formula  space group  functional  result
Mg4SeTe3  P-4m2  PBEsol  E_form -0.91 eV atom⁻¹
Rb2AgSb  Cmcm  HSE06  calculated band gap Eg 1.77 eV